{"formula": "TiCuB", "sg": "P-3m1", "xc": "SCAN", "remark": "doubtful: the average over energy may be far from the value at the Fermi level itself, and can even change the other way", "density of states within about 0.2 eV of the Fermi level [states/eV per atom]": 0.423}
{"formula": "Cu3Co4Si", "sg": "I4/mmm", "xc": "DFT (LDA)", "volume [Å³ per atom]": 10.4}
{"formula": "tetragonal CuAlOSe", "sg": "No. 129", "xc": "DFT-r2SCAN", "calculated band gap [eV]": 0.00}
{"formula": "orthorhombic GaBPAs", "sg": "No. 25", "xc": "TASK", "hole mass (harmonic mean over directions) [m_e]": 0.211}
{"formula": "trigonal InGeP", "sg": "No. 156", "xc": "DFT-PBEsol", "elastic constant C44 [GPa]": 31.47, "Poisson's ratio (Hill average)": 0.266, "Vickers hardness (empirical estimate) [GPa]": 5.432, "longitudinal speed of sound in a polycrystal [km/s]": 4.789, "transverse speed of sound in a polycrystal [km/s]": 2.705, "elastic Debye temperature [K]": 308.0}
{"formula": "hexagonal CrMoC2", "sg": "No. 187", "xc": "MACE-MPA-0 (machine-learned potential)", "elastic constant C44 [GPa]": 118.5, "Poisson's ratio (Hill average)": 0.311, "longitudinal speed of sound in a polycrystal [km/s]": 8.276, "transverse speed of sound in a polycrystal [km/s]": 4.333, "elastic Debye temperature [K]": 682.5}
{"formula": "Sc2Au", "sg": "I4/mmm", "xc": "AM05", "volume [Å³ per atom]": 20.9}
{"formula": "orthorhombic Au6InSn", "sg": "No. 65", "case": "+2.25% shear, axes [100] and [010]", "xc": "DFT-r2SCAN", "density of states within about 0.2 eV of the Fermi level [states/eV per atom]": 0.345, "energy relative to the unstrained cell [meV/atom]": 0.480, "shear stress [GPa]": 0.374}
{"formula": "rhombohedral SbNi2GaO6", "sg": "No. 146", "xc": "DFT-PBEsol", "elastic constant C33 [GPa]": 269.8, "elastic constant C44 [GPa]": 86.66, "largest spin moment on one atom [μB]": 1.430, "Poisson's ratio (Hill average)": 0.316, "longitudinal speed of sound in a polycrystal [km/s]": 6.813, "transverse speed of sound in a polycrystal [km/s]": 3.531}
{"formula": "tetragonal MgCdZn2O4", "sg": "No. 121", "xc": "DFT-r2SCAN", "calculated smallest direct gap [eV]": 1.321}
{"formula": "RbAuTeSe2", "sg": "C2/c", "xc": "DFT-PBEsol", "volume [Å³ per atom]": 30.2}
{"formula": "tetragonal Mn3CoNi4", "sg": "No. 139", "xc": "SevenNet-0 (machine-learned potential)", "remark": "doubtful: it relaxed to a cell whose proportions differ from the given one's by over 8%; without LO-TO splitting", "highest zone-center phonon [cm⁻¹]": 246}